Calculated properties

compound & space group & theory & result \\
\hline
V6SiAs & Pm-3, #200 & r²SCAN & shortest V–V bond length 2.30 Å; V–Si nearest-neighbor distance 2.61 Å; V–As nearest-neighbor distance 2.64 Å \\
La4Sn2N & I4/mmm & r²SCAN & La–N nearest-neighbor distance 2.50 Å; La–Sn nearest-neighbor distance 3.30 Å \\
CsOsF6 & R-3m & r²SCAN & Os–F nearest-neighbor distance 1.89 Å; Cs–F nearest-neighbor distance 3.11 Å \\
Rh4Zn2AlSn & P4/mmm, #123 & r²SCAN & Rh–Al nearest-neighbor distance 2.60 Å; Rh–Zn nearest-neighbor distance 2.60 Å; Rh–Sn nearest-neighbor distance 2.66 Å \\
BiPaSi2O8 & I-4m2, #119 & r²SCAN & Si–O nearest-neighbor distance 1.63 Å; Pa–O nearest-neighbor distance 2.28 Å; Bi–O nearest-neighbor distance 2.35 Å \\
SrY5Ag6 & Cmmm & r²SCAN & Y–Ag nearest-neighbor distance 3.07 Å; Sr–Ag nearest-neighbor distance 3.26 Å \\
Ti4NiSi4 & Pnma, #62 & r²SCAN & Ni–Si nearest-neighbor distance 2.28 Å; shortest Si–Si bond length 2.40 Å; Ti–Si nearest-neighbor distance 2.50 Å; shortest Ti–Ti bond length 2.50 Å \\
RbDy2CuSeS3 & Cmcm, #63 & r²SCAN & Cu–S nearest-neighbor distance 2.33 Å; Cu–Se nearest-neighbor distance 2.43 Å; Dy–S nearest-neighbor distance 2.72 Å; Rb–Se nearest-neighbor distance 3.25 Å \\
SrAc2HfO6 & R3, #146 & r²SCAN & Hf–O nearest-neighbor distance 2.08 Å; Sr–O nearest-neighbor distance 2.41 Å; Ac–O nearest-neighbor distance 2.45 Å \\
AuAlSn & P4/nmm, #129 & r²SCAN & Au–Al nearest-neighbor distance 2.61 Å; Au–Sn nearest-neighbor distance 2.86 Å \\
Ni8AlSi2 & Immm & r²SCAN & Ni–Si nearest-neighbor distance 2.30 Å; Ni–Al nearest-neighbor distance 2.43 Å; shortest Ni–Ni bond length 2.43 Å \\
YbAc2Mg & Fm-3m & r²SCAN & Ac–Mg nearest-neighbor distance 3.64 Å; Yb–Ac nearest-neighbor distance 3.64 Å \\